At the HSE06 level, WRhNi2 (space group P4/mmm) (remark: without LO-TO splitting) shows a highest zone-center phonon of 239 cm-1. At the PET-OMat-S (machine-learned potential) level, Sc4FeAl3 (space group P4/mmm) (+0.8% biaxial strain in the (001) plane) shows a volume of 18.4 Å³/atom. At the BEEF-vdW level, Ni12InSi3 (space group P4/mmm) shows a formation energy of -0.33 eV/atom. According to r²SCAN0, Ba$_{2}$CuSi$_{2}$O$_{7}$ (space group P$\bar{4}$2$_{1}$m, No. 113) (at 2 GPa) has a magnetic moment of 0.08 μB/atom.